Computed values

Crystal & Space group & Method & Mean distance from Te to its 8 nearest neighbours [Å] \\
\hline
Rb6Te2Se & Immm & PBEsol & 3.629 \\